* 4H-SiC, C-site Cl adjacent to Si-site vanadium, 4H polytype, charge +3, spin 1/2, on the quasi-cubic site of C and the quasi-cubic site of Si, about Cs symmetry, nucleus: C with 4 Si at 1.94 to 2.01 Å and 1 V at 2.22 Å, 2.22 Å from the atom with the most spin: HSE06 smallest-magnitude principal component of the carbon-13 HFC tensor 0.04 MHz, ¹³C hyperfine tensor eigenvalue with the second-largest absolute value -5.35 MHz, ¹³C hyperfine tensor eigenvalue with the largest absolute value -9.46 MHz, core spin-polarisation contribution to the ¹³C Fermi contact term -1.53 MHz